Calculated properties

compound, space group, system, method, first bright exciton energy (based on the HSE06 gap) [eV]
wurtzite magnesium selenide, -, gap: HSE06, "the Bethe-Salpeter equation (on r2SCAN's bands, from HSE06's gap)", 3.50
trigonal Al₄C₂SeS, P3m1, gap: HSE06, "the Bethe-Salpeter equation (on r2SCAN's bands, from HSE06's gap)", 3.71
alpha-quartz silica, -, gap: HSE06, "the Bethe-Salpeter equation (on r2SCAN's bands, from HSE06's gap)", 7.89
alpha-zinc chloride, -, gap: HSE06, "the Bethe-Salpeter equation (on r2SCAN's bands, from HSE06's gap)", 4.78
Ca(N3)2, Fddd, gap: HSE06, "the Bethe-Salpeter equation (on r2SCAN's bands, from HSE06's gap)", 4.44
LiAsF6, R-3, gap: HSE06, "the Bethe-Salpeter equation (on r2SCAN's bands, from HSE06's gap)", 5.59
tetragonal Ga₂TeS₂, I4₁md, gap: HSE06, "the Bethe-Salpeter equation (on r2SCAN's bands, from HSE06's gap)", 2.93